First-principles data

Hf1 O2 (space group No. 29), (Y_{Hf}–La_{Hf}) defect complex, charge -1, spin 1/2, about C1 symmetry, nucleus: Hf with 7 O at 2.03 to 2.27 Å, 2.06 Å from the atom with the most spin by r2SCAN on HSE06 geometries (remark: this charge is never the stable one; the electron may be partly the host's own) => Voronoi atomic spin population ρ -0.014 electrons
alpha-Al2O3 (space group R-3c), Re on Al's site, charge +1, spin 3/2, about C3 symmetry, nucleus: O with 3 Al at 1.86 to 2.01 Å and 1 Re at 1.98 Å, 1.98 Å from the atom with the most spin, mean of 3 alike by r2SCAN on HSE06 geometries => Voronoi atomic spin population ρ 0.137 electrons